DFT results

jeppeite (K2Ti6O13) | G0W0@r2SCAN | calculated excess of the least direct gap over the band gap by G0W0, before the exciton 0.06 eV
Mg3ZnO4 in Cm | G0W0@r2SCAN | calculated excess of the least direct gap over the band gap by G0W0, before the exciton 0.00 eV
K2SO3 in P-3m1, #164 | G0W0@r2SCAN | calculated excess of the least direct gap over the band gap by G0W0, before the exciton 0.02 eV